First-principles data

the reaction Ru(chd)(CO)3* → Ru(CO)3* + chd* on Al-terminated RuAl(100) precovered with 1.2 chd per nm², 1.61 nm² cell, chd: 1,3-cyclohexadiene by rev-vdW-DF2 (remark: a lower path may have been missed; DFT didn't follow the whole path) => breaking Ru-C bond distance at the TS 2.13 Å, magnitude of the TS imaginary frequency with the slab atoms held fixed 148 1/cm, total net Bader charge of the adsorbed species in the TS geometry -1.90 e, E_ZPE(TS) − E_ZPE(IS) -0.06 eV
reaction Ru(hfac)2(CO)2* → Ru(hfac)2(CO)* + CO* on Ru(0001) precovered with 13.2 Al per nm², 1.59 nm² cell, hfac: hexafluoroacetylacetonate by rev-vdW-DF2 (remark: the surface itself rearranges; the search may have missed a lower arrangement of the layer) => breaking Ru-C bond distance at the TS 2.66 Å, magnitude of the TS imaginary frequency with the slab atoms held fixed 30 1/cm, total net Bader charge of the adsorbed species in the TS geometry -3.95 e, E_ZPE(TS) − E_ZPE(IS) -0.01 eV
reaction Ru(Me-amd)2(CO)2* → Ru(Me-amd)2(CO)* + CO* on Ru/Si-terminated CsCl-type RuSi(110), Me-amd: N,N'-dimethylacetamidinate by rev-vdW-DF2 (remark: the barrier may be too low, as DFT didn't follow the whole path) => breaking Ru-C bond distance at the TS 2.35 Å, magnitude of the TS imaginary frequency with the slab atoms held fixed 11 1/cm, total net Bader charge of the adsorbed species in the TS geometry -0.22 e, E_ZPE(TS) − E_ZPE(IS) -0.01 eV